First-principles data

Crystal; Symmetry; System; Functional; Remark; Result
Ti2SnO6; C2; +2% biaxial strain in the (001) plane; GGA-PBEsol; doubtful; hole mass (harmonic mean over directions) 2.873 m_e
CaPbHf2O6; Amm2; -; mBJ; -; hole mass (harmonic mean over directions) 0.752 m_e
inverse spinel MgGa2O4; Imma; +0.75% uniaxial strain along [001]; GGA-PBEsol; doubtful: the differences between the cells may be largely numerical noise or rounding; hole mass (harmonic mean over directions) 0.854 m_e
Ga3PAs2; P3m1; -; revPBE; -; hole mass (harmonic mean over directions) 0.080 m_e
PbSrTi2O6; P4mm; on the lattice of BaSrTi2O6; GGA-PBEsol; doubtful; hole mass (harmonic mean over directions) 1.488 m_e
cubic K2SnBr6; -; +1.6% biaxial strain in the (001) plane; r²SCAN; doubtful; hole mass (harmonic mean over directions) 1.137 m_e
Rb5Cl3Br2; Immm; +1% biaxial strain in the (001) plane, other dimensions held; GGA-PBEsol; doubtful; hole mass (harmonic mean over directions) 1.966 m_e
YGa2AlN4; R3m; -; r²SCAN; doubtful; hole mass (harmonic mean over directions) 0.581 m_e
Zn2AsBr; P2; +1.6% biaxial strain in the (001) plane; GLLB-SC; -; hole mass (harmonic mean over directions) 0.240 m_e
BaSrTi2O6; P4/mmm; -1.2% biaxial strain in the (100) plane; GGA-PBE; doubtful; hole mass (harmonic mean over directions) 1.162 m_e
ScTeCl; -; ultrathin sheet, +2% uniaxial strain along a shortest lattice vector; GGA-PBEsol; -; "hole mass (harmonic mean over directions) 1.520 m_e; energy relative to the unstrained cell 0.474 meV/atom; uniaxial stress, positive in tension 0.183 N/m"
Sr2SnTiO6; Pmm2; -; GGA-PBEsol; doubtful; hole mass (harmonic mean over directions) 1.096 m_e
Y4Ga3AlN8; P3m1; -; GGA-PBEsol; doubtful; hole mass (harmonic mean over directions) 2.661 m_e
WMo2S4Se2; P3m1; +2.25% uniaxial strain along [1-100]; GFN1-xTB (tight binding); doubtful: it relaxed to a cell whose proportions differ from the given one's by over 8%; "hole mass (harmonic mean over directions) 0.685 m_e; energy relative to the unstrained cell 4.083 meV/atom; uniaxial stress, positive in tension 3.172 GPa"
PI3; R-3; at 8 GPa; r2SCAN+D3(BJ); -; hole mass (harmonic mean over directions) 0.447 m_e
sarcopside-type Ni3P2O8; -; at 9 GPa; GGA-PBEsol; doubtful; hole mass (harmonic mean over directions) 1.851 m_e